First-principles data

compound & symmetry & method & remark & electron effective mass [m₀] \\
\hline
Rb3SbSe4 & I-43m & DFT (PBEsol) & doubtful & 0.66 \\
tetragonal AgNaC2 & No. 123 & r2SCAN meta-GGA & - & 0.36 \\
orthorhombic ZnBeTe2 & No. 26 & MN12-L & doubtful & 0.32 \\
monoclinic KGeF3 & No. 11 & r2SCAN meta-GGA & doubtful & 1.35 \\
cubic GaNaFr2F6 & No. 225 & mTASK & - & 0.63 \\
MgHg2S3 & P3m1 & r2SCAN+rVV10 & - & 0.08 \\
BeZn2S3 & Imm2 & r2SCAN+D3(BJ)-ATM & doubtful & 0.42 \\
trigonal RhSrO6I & No. 149 & mTASK & - & 1.62 \\
tetragonal Rb2SO2F4 & No. 139 & DFT-LDA & - & 0.76 \\
orthorhombic Lu2S2Te & No. 71 & DFT (PBEsol) & doubtful & 0.56 \\
orthorhombic Ag2ScYS4 & No. 35 & HSE12s & - & 0.65 \\
monoclinic BeCu2SiS3Se & No. 8 & r2SCAN meta-GGA & - & 0.42 \\
Hf2SnS4Se2 & P-3m1 & rVV10 & - & 0.51 \\
MgWO4 & Cmcm & DFT-LDA & doubtful & 4.39 \\
orthorhombic ZnMg3RbPAs2 & No. 25 & LAK & - & 0.29 \\
rhombohedral Y3NO3 & No. 166 & DFT (PBEsol) & - & 0.55 \\
monoclinic HgCa2O2Cl2 & No. 12 & DFT-LDA & - & 0.54 \\
tetragonal ordered AgIn0.5Ga0.5Se2 & No. 121 & TASK & - & 0.12 \\
rhombohedral lithium indium oxide & No. 166 & v2-sregTM & - & 0.33 \\
Au2CaSnSe2Te2 & C2 & LMBJ & - & 0.85 \\
monoclinic HgAg2GeTe2S2 & No. 5 & sX-LDA & - & 0.08 \\
trigonal Pd2CaRaO6 & No. 156 & r2SCAN+D3(BJ) & - & 2.62 \\
monoclinic CdSnS2 & No. 5 & r2SCAN meta-GGA & doubtful: it relaxed to a cell whose proportions differ from the given one's by over 8% & 0.37 \\
trigonal Sr2SI2 & No. 164 & DFT-LDA & - & 0.54 \\